{"compound": "TlGaGe2Te2", "space_group": "R3m", "system": "neutral Ga vacancy, 24-atom cell, from the pure elements", "method": "PET-OMat-S+D3(BJ) (machine-learned potential)", "formation enthalpy [eV]": 1.96}
{"compound": "SnSi5", "space_group": "P-3m1", "system": "neutral v_Si defect (site 2 of 5), Si-rich case, periodic cell with 36 atoms", "method": "PET-MAD-S 1.6 (machine-learned potential)", "formation enthalpy [eV]": 2.05}
{"compound": "Ga4TeSe3", "space_group": "P3m1", "system": "neutral v_Se defect (site 3 of 3), 32 atoms per supercell, pure elements as reference", "method": "PET-OMAD-S+D3(BJ) (machine-learned potential)", "formation enthalpy [eV]": 2.93}
{"compound": "SnSi2O6", "space_group": "C2", "system": "neutral Si_Sn defect, 36 atoms per supercell, pure elements as reference", "method": "PET-OMAD-S (machine-learned potential)", "formation enthalpy [eV]": -4.33}